DFT results

formula  system  method  remark  adsorption energy (negative if bound) [eV]
RuCp2 adsorbed on Ru(0001) precovered with 10.1 O per nm²  1.59 nm² cell  RPBE//rev-vdW-DF2  the same calculation in rev-vdW-DF2 missed its lab check on clean surfaces; includes a transfer of charge that depends on the cell, and is probably overstated  -0.06